Calculated properties

| Formula | Space group | System | Method | Remark | Result |
|---|---|---|---|---|---|
| face-centered cubic Ti | - | - | DFT (LDA) | - | C44 57.93 GPa |
| TiV4Si3 (titanium vanadium silicide) | No. 140 | +1.2% biaxial strain in the (001) plane | DFT-PBE | - | V/N 13.6 Å³/atom |
| ordered MoS0.5Se1.5 | No. 156 | - | DFT (LDA) | - | theoretical band-gap energy 0.60 eV |
| trigonal Li2ZrF6 | - | +1% biaxial strain in the (0001) plane | DFT-PBEsol | doubtful | hole effective mass (harmonic mean over directions) 2.119 m_0 |
| WTiS2Se2 | P3m1 | - | r²SCAN+D3(BJ) | - | calculated density 6.342 g/cm^3; average distance from each atom to its closest neighbor 2.457 Å; unit cell dimension a 3.310 Å; c 12.52 Å; Ti-site bond length averaged over the 6 nearest neighbours 2.474 Å |
| Sn2GePb | No. 115 | - | DFT (r2SCAN) | - | minimum optical phonon frequency ω_min at the Γ point (imaginary modes negative) 27.27 cm^-1 |
| Li3SrAlTe4 | P-43m | +2% biaxial strain in the (001) plane, other dimensions held | DFT (r2SCAN) | - | electron band mass 0.33 m_0 |
| Al8P2Bi3Sb3 | P3m1 | - | MACE-MPA-0 (machine-learned potential) | - | V/N 28.6 Å³/atom |
| ordered In0.5Al0.5P0.5Sb0.5 | No. 156 | - | r²SCAN+SOC | - | theoretical band-gap energy 0.00 eV |
| ordered Ga0.5Al0.5Bi | No. 160 | - | PET-OMat-S (machine-learned potential) | - | Voigt–Reuss–Hill shear modulus 20.75 GPa; Hill Young's modulus E_H 52.29 GPa; C11 68.27 GPa; C12 22.58 GPa; C13 17.95 GPa; C33 73.15 GPa |
| CoGa2O4 (cobalt gallium oxide) | No. 227 | on the lattice of MnGa2O4 | MS2 | - | electron band mass 0.27 m_0 |
| ZrScInC (zirconium scandium indium carbide) | No. 187 | -2% biaxial strain in the (10-10) plane | DFT-PBEsol | - | V/N 17.4 Å³/atom |